First-principles data

Formula, Space group, Method, Enthalpy of formation [eV per atom]
Y2AuGa, "P4/mmm, No. 123", r²SCAN, -0.8
NbTeS4, "P-1, No. 2", r²SCAN+rVV10, -0.6